Computed values

- orthorhombic perovskite iron(II) titanate: r2SCAN+U largest atomic moment 3.42 μB, magnetisation 0.00 T, lead of parallel spins over the best other order -18 meV per magnetic atom [expt.: FeTiO3 (R-3): ordered moment = 4 μB (for Fe, approximate, neutron diffraction)]
- Co2Cr9S16 in No. 160: r²SCAN largest atomic moment 2.79 μB, magnetisation 0.48 T, size of the spin polarisation at Fermi level 100 %, lead of parallel spins over the best other order -34 meV per magnetic atom